Within r2SCAN on HSE06 geometries, a lanthanum vacancy defect paired with an oxygen vacancy defect in hexagonal La2O3 [#164] (charge -2, spin 1/2, on the O site with 4 La at a mean 2.39 Å, about Cs symmetry, nucleus: O with 6 La at 2.61 to 2.81 Å, 6.52 Å from the atom with the most spin, mean of 2 alike) is found to have a CQ(¹⁷O) of 0.43 MHz and a Voronoi spin population of the atom of 0.009 electrons.
Tungsten at an interstitial site in zinc-blende GeSi (ordered host, defect in charge state 0) was studied in GGA-PBEsol (remark: from a small supercell, whose images affect the defect strongly), where its d(W–Si) for the 4 closest Si atoms equals 2.46 Å and its d(W–Ge) for the 6 closest Ge atoms equals 2.82 Å.
the reaction Ru(CH3)Cp(CO)2* + H* → Ru(CH3)(CO)2* + CpH* on Ru(0001) was studied in r2SCAN+rVV10//rev-vdW-DF2 (remark: the same calculation in rev-vdW-DF2 missed its lab check; only an estimate, as no saddle converged), where its E_act vs. separately adsorbed reactants equals 1.05 eV.
An O atom (bonded to 3 Ga; 3.04 Å from the defect) at an O vacancy holding two H (charge +2; as one H on metal and a hydroxyl; the missing O was bonded to 3 Ga; nearest metals Ga at 2.0 Å, Ga at 2.2 Å, Ga at 2.6 Å, Ga at 3.2 Å and Ga at 3.4 Å) in amorphous InGaO_x (In/Ga = 1/5) was studied in HSE06 on r2SCAN geometries (remark: such values missed their lab check; a learned potential made the glass), where its ¹⁷O NMR quadrupolar coupling parameter C_Q equals 5.50 MHz.
gaseous HfF2(NMe2)⁻ (singlet, anion of: (dimethylamido)difluorohafnium) was studied in ωB97X-D3(BJ), where its Hf–F distance (center to ligand) equals 1.954 Å, its r(Hf-N) equals 2.056 Å, its F–Hf–F interatomic angle equals 128 deg and its F-Hf-N bond angle equals 116 deg.
Within rev-vdW-DF2, CNH adsorbed at the Si-terminated (011) face of MnP-structured RhSi, with axes b < a < c is found to have a net Bader charge of the adsorbate of -0.72 e, a work function change upon adsorption at one adsorbate per 1.58 nm² of -0.21 eV and a highest harmonic wavenumber of the adsorbate of 3341 1/cm.
Si-terminated MnP-type NiSi(001) with 7.8 O atoms per nm², deposited at random and annealed (sample mean, N = 2, first interlayer spacing as cut 0.59 Å to the next (Ni) layer, 103 Å² per surface cell) was studied in r2SCAN + Boltzmann transport (remark: this method missed its lab check on pure metals; the bare face reconstructs in this cell), where its degree of diffuse electron scattering, 1 - p (0 when purely specular) equals 0.601, its resistivity size-effect coefficient per surface, Δρ × t, thick-film limit, average over current directions equals 10.62 μΩ cm nm, its excess resistivity × film thickness per surface, thick-film limit, for current flow along [010] equals 15.71 μΩ cm nm and its excess resistivity × film thickness per surface, thick-film limit, for current flow along [100] equals 5.61 μΩ cm nm.
Rhenium incorporated on the molybdenum sublattice in C11b MoSi2 was studied in RPBE (remark: not checked against measurements), where its lowest eigenvalue of the elastic dipole tensor (positive for lattice expansion) equals -4.9 eV, its intermediate eigenvalue of the elastic dipole tensor (positive for lattice expansion) equals -0.7 eV and its maximum eigenvalue of the elastic dipole tensor Pij (positive = expansive) equals -0.7 eV.
An In atom (neighbours O at 2.06, 2.09, 2.13, 2.16 and 2.35 Å; nearest metal In at 3.24 Å; 2.16 Å from the defect) at an O vacancy (charge +1; the missing O was bonded to 3 In; nearest metals In at 1.8 Å, In at 2.0 Å, In at 2.2 Å, In at 3.6 Å and In at 3.6 Å) in amorphous InZnO_x (In/Zn = 5/1) was studied in r²SCAN (remark: a learned potential made the glass; this form is never the stable one in HSE06), where its s-orbital spin population in the atom's PAW sphere equals -0.001 electrons, its atomic p spin population (PAW sphere) equals 0.007 electrons and its d spin density integrated over the atom's PAW sphere equals 0.010 electrons.
gaseous SnMe2(NH2)2 (name: diamidodimethyltin) was studied in binary-encounter-Bethe (BEB) theory on Hartree-Fock orbitals with an ωB97M-V threshold (remark: not checked against measurements), where its electron-impact total ionization cross section (TICS) at 70 eV equals 14.9 Å², its electron-impact total ionization cross section (TICS) at 100 eV equals 14.4 Å², its electron-impact total ionization cross section (TICS) at 200 eV equals 11.3 Å², its electron-impact total ionization cross section (TICS) at 500 eV equals 6.54 Å² and its electron-impact total ionization cross section (TICS) at 1000 eV equals 3.94 Å².
An O atom (neighbours Zn at 1.96 Å (which has 4 O), Zn at 1.97 Å (3 O), Ga at 2.11 Å (5 O), In at 2.19 Å (6 O); 3.38 Å from the defect) at an O vacancy holding one H (charge -1; as H on metal; the missing O was bonded to 1 In, 1 Ga and 2 Zn; nearest metals Ga at 1.9 Å, Zn at 2.1 Å, In at 2.3 Å, Ga at 2.4 Å and Zn at 2.5 Å) in amorphous InGaZnO4 cooled from the melt at 270 K/ps was studied in r²SCAN (remark: not checked against measurements; a learned potential made the glass; metals trap two of the electrons, and in HSE06 such forms are almost never as stable as charge +1; without the cell's charged background, about 0.2 eV higher per unit of positive charge; with the core hole its sign may differ), where its ΔEB(O 1s, initial state) with respect to the pristine-film O average equals 0.24 eV and its change in the atom's initial-state O 1s binding energy on introducing the defect equals 0.51 eV.
Within DD-PBE0 on HSE06 geometries, interstitial Co in wurtzite GaN [P63mc] (charge +2, spin 3/2, about C3v symmetry, nucleus: Ga with 4 N at 1.84 to 2.09 Å and 1 Co at 2.33 Å, 2.33 Å from the atom with the most spin, mean of 3 alike) is found to have a ⁶⁹Ga quadrupolar coupling constant CQ of -51.0 MHz and a Voronoi spin population of the atom of -0.004 electrons.
Random vacancies on the Si sublattice of cubic Ni1 Si2 [#225] (defect-to-lattice-site ratio 5.8:100, corresponding to 9% of the silicon positions) was studied in GGA-PBEsol, where its DOS at EF equals 0.24 states/(eV atom).
a C vacancy near the interface of SiO2 on 4H-SiC(11-20) (6.8 Å into the 4H-SiC from interface 2, at a site bonded to 4 Si) was studied in TASK (remark: one site in one model; the same calculation in HSE06 missed its lab check), where its effective U for charge state +1 equals 0.04 eV, its effective U for charge state 0 equals 1.28 eV and its effective U for charge state -1 equals -0.28 eV.
The ligand transfer F* + SiCl4 → Cl* + SiFCl3, which hands Cl to a top Al atom (originally bonded to 6 F; already with 1 Cl in place of as many F) on 6-fold site of α-AlF3(01-12) (simulation cell with a 1.92 nm² cross-section parallel to the surface) was studied in rev-vdW-DF2//r2SCAN+rVV10 (remark: not checked against measurements; the product has a lower form), where its reaction energy from the separated reactants to the separated products equals 1.49 eV and its E_des of the gaseous product equals 1.04 eV.
Within ωB97M-V//ωB97X-D3(BJ), the gas-phase dissociation ZnMe(nPr) → ZnMe + nPr (remark: not checked against measurements) is found to have a bond dissociation energy (BDE) at 0 K of 2.92 eV.
Within HSE06 on r2SCAN geometries, an In atom (bonded to 5 O; 2.14 Å from the defect) at an O vacancy holding one H (charge -1; as H on metal; the missing O was bonded to 2 In and 1 Ga; nearest metals In at 1.7 Å, In at 1.8 Å, In at 2.1 Å, In at 3.0 Å and In at 3.6 Å) in amorphous 4:1:1 indium-gallium-zinc oxide (remark: such values missed their lab check, which had only other elements; a learned potential made the glass; it may ionize in a larger cell; metals trap two of the electrons, and in HSE06 such forms are almost never as stable as charge +1) is found to have a quadrupole coupling constant C_Q of ¹¹⁵In of -209 MHz.
Within GGA-PBEsol, wurtzite Zn0.67Mg0.33O with Y on 4.17% of the cation sites and compensating vacancies on 2.08% of the cation sites (stress-free, one quasi-random Zn29Mg16Y2O48 cell, lowest unconstrained path found for polarization reversal in 48 formula units) (remark: not checked against measurements) is found to have a ferroelectric switching barrier of 32.2 meV per formula unit.
the gas-phase oxidative addition Rh(EtCp) + NH3 → RhH(EtCp)(NH2) was studied in ωB97M-V//ωB97X-D3(BJ) (remark: this method missed its lab check on transition metals' reaction enthalpies), where its enthalpy change from reactants to products at 298 K equals -110.9 kJ mol⁻¹, its Gibbs free energy change for the reaction at 100 °C and 1 bar equals -47.3 kJ mol⁻¹, its Gibbs free energy change for the reaction at 200 °C and 1 bar equals -30.2 kJ mol⁻¹, its Gibbs free energy change for the reaction at 300 °C and 1 bar equals -13.2 kJ mol⁻¹ and its Gibbs free energy change for the reaction at 400 °C and 1 bar equals 3.6 kJ mol⁻¹.
Within rev-vdW-DF2 on r2SCAN+rVV10 geometries, single Na atom on suspended 1H-MoS2 monolayer with three S-column vacancies surrounding a single ring (remark: not checked against measurements) is found to have a through-plane migration barrier across the sheet from the landing site of 4.36 eV.
the polar Pca2₁ phase of ZrO2 with 6.25 cat.% Ti ((111)-oriented film at -2% epitaxial strain, biaxial, one Zr30Ti2O64 special quasirandom structure, uniform switching through the Pbcm phase, oxygen ions passing through the cation planes) was studied in r2SCAN+rVV10 (remark: not checked against measurements), where its ferroelectric switching barrier equals 98.8 meV per formula unit, its total energy change on polarization reversal with the dopant configuration frozen equals -3.8 meV per formula unit, its spontaneous polarization Ps (half the switched charge along c) equals 65.2 μC/cm2 and its spontaneous polarization Ps perpendicular to the film plane equals 38.9 μC/cm2.
Ge substitutional at the In site of freestanding single-layer InSe was studied in rev-vdW-DF2, where its stable defect charge q (EF = midgap) equals 1 e.
Gadolinium incorporated on the carbon sublattice in 4H-SiC (site 2a, first coordination shell 4 × Si, average site–Si distance 1.89 Å) was studied in DD-RSH-CAM (remark: a further charge may be stable; a charge may not be stable; this method missed its lab check), where its most positive stable charge state equals 5 e.
the gas-phase dissociation CrO2HEt⁺ (rearranged) → Cr(O)HEt + O⁺ was studied in ωB97M-V//ωB97X-D3(BJ) (remark: not checked against measurements; unsure, as CCSD(T) disagrees; the double hybrid and the other functionals disagree), where its ΔE of dissociation at 0 K equals 11.83 eV.
Sc(cyclo[C(CH2)CHCHCHCH])(MeCp) adsorbed on Al/Sc-terminated Al3Sc(111) was studied in rev-vdW-DF2, where its smallest bond length between Sc of the adsorbate and Al of the surface equals 3.16 Å, its shortest adsorbate-surface Sc-Sc bond length equals 3.50 Å, its smallest bond length between C of the adsorbate and Al of the surface equals 2.15 Å, its smallest bond length between C of the adsorbate and Sc of the surface equals 2.56 Å, its smallest bond length between H of the adsorbate and Sc of the surface equals 2.16 Å and its maximum Sc-C bond length within the adsorbate equals 2.57 Å.
CF2O adsorbed on Ir(211) was studied in detailed balance with unit sticking on RPBE//rev-vdW-DF2 (remark: the same calculation in rev-vdW-DF2 missed its lab check on binding energies), where its log10 of the desorption rate constant in s⁻¹ at 200 °C equals 12.7, its log10 of the desorption rate constant in s⁻¹ at 300 °C equals 13.4 and its log10 of the desorption rate constant in s⁻¹ at 400 °C equals 13.9.
Within r2SCAN + a Boltzmann size-effect model, hexagonal Ir1 Li1 [#187] ((10-10) single crystal, in-plane transport perpendicular to [-12-10], fully diffuse surface scattering (p = 0)) (remark: not checked against measurements; its bulk resistivity comes from a calculation that missed its lab check) is found to have a resistivity at 295 K for a film thickness of 5 nm of 2800 μΩ·cm, a resistivity at 295 K for a film thickness of 10 nm of 2060 μΩ·cm and a resistivity at 295 K for a film thickness of 20 nm of 1630 μΩ·cm.
the reaction Cu(dmap)2* + O* → Cu(CH3N(CH3)CH2C(CH3)O)(dmap)* + OH* on Cu(111) (dmap: 1-dimethylamino-2-propoxide) was studied in optB88-vdW//rev-vdW-DF2 (remark: the same calculation in rev-vdW-DF2 missed its lab check), where its E_act vs. separately adsorbed reactants equals 0.86 eV.
Within rev-vdW-DF2, the deposition of Mo(s) from MoF5(g) and 5/2 CH3CH2OH(g), releasing 5/2 CH3CHO(g) and 5 HF(g) (remark: this method missed its lab check, putting depositions too far uphill) is found to have a reaction energy without zero-point or thermal corrections of 2.82 eV, a free energy of reaction, ΔGr, at 200 °C and a partial pressure of 1 bar for each gas of -0.08 eV, a free energy of reaction, ΔGr, at 300 °C and a partial pressure of 1 bar for each gas of -0.61 eV and a free energy of reaction, ΔGr, at 400 °C and a partial pressure of 1 bar for each gas of -1.15 eV.
the reaction [Al(H2O)6]³⁺ + C2H4NO2⁻ ⇌ [Al(C2H5NO2)(OH)(H2O)4]²⁺ + H2O in aqueous solution (ligand, in any protonation state: glycinate) was studied in ωB97M-V/SMD//B3LYP-D4 with 12 explicit outer waters (remark: this method missed its lab check; the method's mean absolute error on like measurements is 1.8 log units), where its decadic logarithm of the complexation constant at 25 °C equals 6.1 and its standard Gibbs free energy of reaction at 25 °C equals -34.8 kJ mol⁻¹.
Within ωB97M-V/SMD//B3LYP-D4, the aqueous reaction HF + Zr(OH)3(OHf(OH)3) → HfF(OH)3 + Zr(OH)4 (undissociated molecules at 1 mol/L in pure water, no explicit solvent) (remark: checked against only a few measurements; the continuum hydrates HF too weakly) is found to have a G(products) − G(reactants) at 25 °C of -51.3 kJ mol⁻¹ and an electronic energy change of the reaction of -28.4 kJ mol⁻¹.
the solution-phase equilibrium [Y(OH)(H2O)7]²⁺ ⇌ [Y(OH)2(H2O)5]⁺ + H⁺ + H2O (solvent: water) was studied in LC-ωPBE-D3(BJ)/SMD//B3LYP-D4 with no outer waters and a literature proton hydration energy (remark: the same calculation in ωB97M-V/SMD missed its lab check; the method's mean absolute error on like measurements is 4.1 log units), where its acid dissociation exponent at 25 °C equals 10.0.